formula, case, theory, remark, total energy relative to the AbbA BaC-stacked bilayer [meV per unit cell], d_int (distance between the layers' facing atomic planes) [Å], electrostatic potential difference (vacuum above minus vacuum below) [mV]
antiparallel bilayer of HfSe2 on GaSe with its upper layer shifted 5/6 of the cell's long diagonal from AbbA AcB stacking, "sites lettered from the bottom, anions in capitals, strained to a common lattice, AbbA BaC is at 1/3", r²SCAN+rVV10, not checked against measurements, 35.63, 3.564, -81.9